Calculated properties

| Crystal | Case | Method | Remark | Result |
|---|---|---|---|---|
| In3 cluster adsorbed on clean TiC(100) | lowest-energy isomer identified, without surface reaction | GGA-PBEsol | the same calculation in r2SCAN+rVV10 missed its lab check | cluster binding energy per atom vs. separated adatoms on the surface (positive = bound) 0.26 eV; reaction energy for cluster(N) → cluster(N−1) + isolated adatom, all adsorbed 0.60 eV; average binding energy per atom of the supported cluster, free-atom reference (positive = bound) 2.53 eV |
| [GeCl2(OH)]− in water | trigonal pyramidal, S = 0 | B3LYP-D4/C-PCM with 12 explicit outer waters | - | mean length of the Ge–Cl bonds 2.423 angstrom; mean Ge–O(hydroxo) distance 1.860 angstrom; no. of H-bonds donated to outer H₂O 1; number of H-bonds accepted by the solute from the outer waters 4 |
| reaction Rh(acac)(cod)* → Rh(acac)* + cod* on Rh(211) precovered with 7.9 O per nm² | 1.78 nm² cell, acac: acetylacetonate, cod: 1,5-cyclooctadiene | harmonic transition-state theory on rev-vdW-DF2 | this method missed its lab check on clean surfaces' barriers; the surface itself rearranges; DFT didn't follow the whole path; may be too fast, as any rise to the separated fragments isn't counted | log10 k_fwd (s⁻¹) at 200 °C -0.3; log10 k_fwd (s⁻¹) at 300 °C 2.2; log10 k_fwd (s⁻¹) at 400 °C 4.0 |
| Si (Fd-3m) with Be on 0.781% of the Si sites (3.9×10²⁰ cm⁻³) | periodic array of neutral dopants, at the undoped r2SCAN lattice, no spin-orbit coupling | HSE06 on r²SCAN geometries | not checked against measurements | valence-band shift ΔEv relative to the undoped crystal, aligned at the host cores 0.179 eV; unfolded weight at the valence band edge Ev 85 %; Be character of the VBM 4.8 %; host-core-aligned shift of the conduction band minimum (CBM) with doping 0.048 eV; spectral weight retained by the conduction band edge 99 %; CBM weight on Be 0.2 % |